DFT results

reaction H2* → 2 H* on Ru(0001) precovered with 2.0 tmm per nm², 1.02 nm² cell, tmm: trimethylenemethane by rev-vdW-DF2 (remark: not checked against measurements) → reaction energy with each species adsorbed separately -0.82 eV
CH3CH(CH3)NCH* → CH3C(CH3)NCH* + H* on the Si-terminated CoSi2(111) surface by rev-vdW-DF2 (remark: not checked against measurements) → reaction energy with each species adsorbed separately 0.35 eV
amorphous Si2N2O functionalized with NH2 at 1.7/nm², OH at 3.4/nm² and NH at 3.4/nm², reaction PH3 → PH2* + H* (with the H going to the surface's N or O, opening one of the surface's Si-N bonds), 1.18 nm² surface unit cell by optB88-vdW//r²SCAN+rVV10 (remark: not checked against measurements; its edge-sharing tetrahedra may be unusually reactive; one patch of a glass that a learned potential made; the slab has a lower form) → reaction energy with the products still adsorbed, referenced to the separated reactants 0.11 eV
reaction AlH* → Al* + H* on Al-terminated θ-CuAl2(001) by RPBE//rev-vdW-DF2 (remark: this method puts whole depositions too far uphill) → reaction energy with each species adsorbed separately -0.03 eV
bare W(110), reaction Ru(tmm)(CO)3 → C7H5O3Ru* + H* (by C-H scission; Ru(tmm)(CO)3 = tricarbonyl(trimethylenemethane)ruthenium) at a full inhibitor layer of pyridine (bound by pyridine → C5H4N* + ½ H2; 4.7 per nm²), 1.48 nm² cell by optB88-vdW//r²SCAN+rVV10 (remark: not checked against measurements; the inhibitors move aside, over an unknown barrier) → reaction energy with the products still adsorbed, referenced to the separated reactants 1.38 eV
methyl-functionalized amorphous SiO2 (model of SiOCH) with 2.8 Si-CH3/nm² and 1.4 OH/nm², reaction O-H* + PH2(tBu) → O-PH(tBu)* + H2 (PH2(tBu) = (tert-butyl)phosphine), 1.45 nm² surface unit cell by ωB97M-V//r²SCAN+rVV10 (remark: not checked against measurements; one patch of a glass that a learned potential made; the slab may have a lower form) → reaction energy with the products still adsorbed, referenced to the separated reactants -0.34 eV, ΔEr for non-interacting reactants going to non-interacting products -0.28 eV, desorption energy of the gaseous by-product 0.06 eV
the reaction H2O* + I* → HI* + OH* on Ni/Si-terminated NiSi(111) by RPBE//rev-vdW-DF2 (remark: not checked against measurements) → reaction energy with each species adsorbed separately 0.47 eV
acac ligand fragmentation (acac* → CH3C(O)CHC(CH2)O* + H*) on Rh(111), acac: acetylacetonate by RPBE//rev-vdW-DF2 (remark: not checked against measurements) → reaction energy with each species adsorbed separately -0.26 eV